Simulation summary

Zn₇S₄Te₃ [R3m, no. 160], neutral interstitial copper (Cuᵢ), supercell size: 42 atoms by DFT-LDA => calculated energy gap between occupied and unoccupied states 0.000 eV
PtZrHfSe₆ [P3m1, no. 156], bromine-on-selenium substitution (Br_Se) (site 6 of 6), site fraction 1/24 by r²SCAN+rVV10 => substitution energy 0.54 eV
Al₂In₃P₄As [C2, no. 5], (100) surface, film thickness 4.5 Å by DFT (PBEsol) => calculated Eg (direct) 0.895 eV
Pt6NiZn2 [Fmmm], (001) surface, 11.7 Å film by HSE06 hybrid DFT => vacuum work function 5.26 eV
CoFe₁₄Ge [Cmmm, no. 65], neutral iron vacancy (V_Fe) (site 1 of 6), supercell size: 32 atoms by r2SCAN meta-GGA => average DOS within approximately ±0.4 eV of the Fermi level 0.560 states/eV per atom, spin polarization near EF -41.75 %, total magnetic moment per cell 75.04 μB, maximum spin magnetic moment on a single atom 2.963 μB
Mg2Cd2S3Se [Cm], (010) surface, 4.1 Å film by r²SCAN+D3(BJ)-ATM => surface formation energy 0.53 J/m^2
PdIn2 [I4/mcm] by MACE-MPA-0 (machine-learned potential) => volume 21.1 Å³ per atom
Hg₂BeTe₃ [P3m1, no. 156], silver-on-mercury substitution (Ag_Hg) (site 2 of 4), with 6.25% silver by WC => calculated energy gap between occupied and unoccupied states 0.000 eV
MgIr4 [I4/m], (110) surface, 4.3 Å film by OFR2 => vacuum work function 4.71 eV
TcSrO₃ [C2/m, no. 12], (100) surface, film thickness 12.2 Å by DFT-LDA => E_vac − E_CBM 3.34 eV
Al₃In₅As₈ [Cm, no. 8], neutral arsenic vacancy (V_As) (site 5 of 8), 32-atom supercell, elemental reference states by DFT-LDA (remark: doubtful: it includes the strain energy of another functional's geometry) => energy of formation 3.02 eV
Al₂Ga₃PAs₄ [P1, no. 1], neutral arsenic vacancy (V_As) (site 1 of 4), 30-atom supercell, elemental reference states by DFT (PBEsol) (remark: doubtful) => energy of formation 3.59 eV
Ga5P2As2Sb [C2], (100) surface, 13.4 Å film by HSE06 hybrid DFT => valence band maximum below the vacuum level 5.06 eV
Mn2Rh6B [Fm-3m], (111) surface, 17.9 Å film by r²SCAN+rVV10 => magnetic moment 1.00 μB/atom
BiSnCuCo [P3m1, no. 156], (112̄0) surface, film thickness 4.1 Å by r2SCAN meta-GGA => mean nearest-neighbour (NN) spacing 2.519 angstrom, film thickness (nucleus to nucleus) 2.812 angstrom, minimum interatomic distance 2.496 angstrom
Pt₃Ca₄ [R3̄m, no. 166], (101̄1) surface, film thickness 8.3 Å by WC (remark: doubtful: it includes the strain energy of another functional's geometry) => surface formation energy 0.90 J/m^2